{"compound": "TaCrAlC", "space_group": "P-6m2", "method": "HSE06", "average DOS within approximately ±0.4 eV of the Fermi level [states/eV per atom]": 0.271, "spin polarisation of the electronic states near the Fermi level [%]": 25.45, "maximum local spin moment [μ_B]": 2.067}
{"compound": "Au2Nb", "space_group": "P6/mmm", "system": "point defect Ge_Au, sublattice concentration 1/18", "method": "HSE06", "average DOS within approximately ±0.4 eV of the Fermi level [states/eV per atom]": 0.402}
{"compound": "Y6Rh5Ga", "space_group": "C2/m", "method": "r²SCAN", "average DOS within approximately ±0.4 eV of the Fermi level [states/eV per atom]": 0.516}
{"compound": "Sn2MoNbS8", "space_group": "Pmm2", "system": "point defect Sb_Sn (site 2 of 2), sublattice concentration 1/4", "method": "r2SCAN+SOC", "average DOS within approximately ±0.4 eV of the Fermi level [states/eV per atom]": 0.325}
{"compound": "GaIn5As2Sb4", "space_group": "Pm", "system": "point defect Sb_i^×, calculated in a cell of 24 atoms", "method": "PBEsol", "average DOS within approximately ±0.4 eV of the Fermi level [states/eV per atom]": 0.449}
{"compound": "BiY2O2", "space_group": "I4/mmm", "system": "point defect Re_Y, sublattice concentration 1/10", "method": "PBEsol", "average DOS within approximately ±0.4 eV of the Fermi level [states/eV per atom]": 0.250, "spin polarisation of the electronic states near the Fermi level [%]": -16.51, "total spin magnetic moment of the cell [μ_B]": 0.905, "maximum local spin moment [μ_B]": 0.532}
{"compound": "CoV8", "space_group": "I4/mmm", "method": "r²SCAN", "average DOS within approximately ±0.4 eV of the Fermi level [states/eV per atom]": 1.153}
{"compound": "rock-salt InAs", "system": "point defect V_In^×, calculated in a cell of 32 atoms", "method": "r2SCAN+SOC", "average DOS within approximately ±0.4 eV of the Fermi level [states/eV per atom]": 0.526}
{"compound": "α-Co2Si", "system": "point defect Fe_Si, 25% Fe substitution", "method": "r²SCAN", "average DOS within approximately ±0.4 eV of the Fermi level [states/eV per atom]": 0.719, "spin polarisation of the electronic states near the Fermi level [%]": -34.29, "total spin magnetic moment of the cell [μ_B]": 10.51, "maximum local spin moment [μ_B]": 2.820}
{"compound": "MoZr2HfC4", "space_group": "P-1", "system": "point defect N_C (next to 2 Hf, 1 Mo and 3 Zr), sublattice concentration 1/16", "method": "HSE12s", "average DOS within approximately ±0.4 eV of the Fermi level [states/eV per atom]": 0.260}
{"compound": "Mg4LaCu", "space_group": "P-62m", "system": "Ag substituting for Mg (next to 2 Cu, 2 La and 8 Mg), 1 in 24", "method": "r²SCAN", "average DOS within approximately ±0.4 eV of the Fermi level [states/eV per atom]": 0.617}
{"compound": "AgSn", "space_group": "P6_3/mmc", "method": "r²SCAN", "average DOS within approximately ±0.4 eV of the Fermi level [states/eV per atom]": 0.370}
{"compound": "Sn3Pd2Ca3", "space_group": "P-1", "method": "vdW-DF3-opt2", "average DOS within approximately ±0.4 eV of the Fermi level [states/eV per atom]": 0.414}
{"compound": "Au3Ag7In2", "space_group": "P3m1", "system": "Zn substituting for Ag (site 1 of 7), 1 in 28", "method": "PBEsol", "average DOS within approximately ±0.4 eV of the Fermi level [states/eV per atom]": 0.317}
{"compound": "Hf3Ti4N7", "space_group": "R-3m", "system": "C substituting for N (site 1 of 4), 14.3% C", "method": "r²SCAN", "average DOS within approximately ±0.4 eV of the Fermi level [states/eV per atom]": 0.340}
{"compound": "AuMoV2", "space_group": "P4/mmm", "system": "neutral vanadium-on-Au antisite defect, calculated in a cell of 32 atoms", "method": "HISS", "remark": "doubtful: the cells may be in different spin or electronic states, so their differences needn't come from the stated change", "average DOS within approximately ±0.4 eV of the Fermi level [states/eV per atom]": 0.728}
{"compound": "CrPd6Sn", "space_group": "P4/mmm", "system": "neutral Cr-on-Sn antisite, 32-atom cell", "method": "PBEsol", "average DOS within approximately ±0.4 eV of the Fermi level [states/eV per atom]": 1.025, "spin polarisation of the electronic states near the Fermi level [%]": 48.14, "total spin magnetic moment of the cell [μ_B]": 13.93, "maximum local spin moment [μ_B]": 3.084}
{"compound": "InMn8", "space_group": "I4/mmm", "method": "BEEF-vdW", "average DOS within approximately ±0.4 eV of the Fermi level [states/eV per atom]": 1.283}
{"compound": "GaZn3Ag4Ba2", "space_group": "C222", "method": "r²SCAN", "average DOS within approximately ±0.4 eV of the Fermi level [states/eV per atom]": 0.489}
{"compound": "ordered Cu3In0.5Ga0.5", "space_group": "P-6m2", "system": "point defect Li_Cu (site 1 of 2), sublattice concentration 1/36", "method": "PBEsol", "average DOS within approximately ±0.4 eV of the Fermi level [states/eV per atom]": 0.299}
{"compound": "InIr4Sr2Sb3", "space_group": "C222", "method": "HSE06", "average DOS within approximately ±0.4 eV of the Fermi level [states/eV per atom]": 0.400}
{"compound": "TiMoSe3Te", "space_group": "P3m1", "system": "S substituting for Se (site 2 of 3), 1 in 12", "method": "rVV10", "average DOS within approximately ±0.4 eV of the Fermi level [states/eV per atom]": 0.402}
{"compound": "MoPt3Pd3", "space_group": "P63/m", "method": "PBEsol", "average DOS within approximately ±0.4 eV of the Fermi level [states/eV per atom]": 0.908, "G_Hill [GPa]": 86.92, "Hill-averaged Young's modulus [GPa]": 234.4, "single-crystal elastic constant C11 [GPa]": 384.9, "single-crystal elastic constant C12 [GPa]": 195.7, "single-crystal elastic constant C13 [GPa]": 179.5}
{"compound": "ScRhCoIn", "space_group": "F-43m", "system": "neutral Co vacancy, 32-atom cell", "method": "PBEsol", "average DOS within approximately ±0.4 eV of the Fermi level [states/eV per atom]": 0.520}
{"compound": "Hf2Zr2Co2In5", "space_group": "P2/m", "system": "neutral Co-on-Zr antisite, 33-atom cell", "method": "PBEsol", "average DOS within approximately ±0.4 eV of the Fermi level [states/eV per atom]": 0.610, "spin polarisation of the electronic states near the Fermi level [%]": -6.54, "total spin magnetic moment of the cell [μ_B]": 1.503, "maximum local spin moment [μ_B]": 1.403}
{"compound": "La2AsSb", "space_group": "P63/mmc", "method": "HSE06", "average DOS within approximately ±0.4 eV of the Fermi level [states/eV per atom]": 0.107}
{"compound": "ZnAg2La", "space_group": "R-3m", "system": "point defect V_Zn^×, calculated in a cell of 32 atoms", "method": "HSE06", "average DOS within approximately ±0.4 eV of the Fermi level [states/eV per atom]": 0.543}
{"compound": "MgHfNi", "space_group": "P-62m", "method": "r2SCAN+rVV10", "average DOS within approximately ±0.4 eV of the Fermi level [states/eV per atom]": 0.747}
{"compound": "Cu4La2MgSi3", "space_group": "C222", "method": "r²SCAN", "average DOS within approximately ±0.4 eV of the Fermi level [states/eV per atom]": 0.432}
{"compound": "Hf3Ge2", "space_group": "P4/mbm", "method": "PBEsol+SOC", "average DOS within approximately ±0.4 eV of the Fermi level [states/eV per atom]": 0.680}
{"compound": "Sn3Ge7Si6", "space_group": "Cm", "system": "Ga substituting for Ge (site 2 of 7), 1 in 14", "method": "r²SCAN", "average DOS within approximately ±0.4 eV of the Fermi level [states/eV per atom]": 0.096}
{"compound": "Mo2VTi2", "space_group": "R-3m", "method": "HSE06", "average DOS within approximately ±0.4 eV of the Fermi level [states/eV per atom]": 0.874}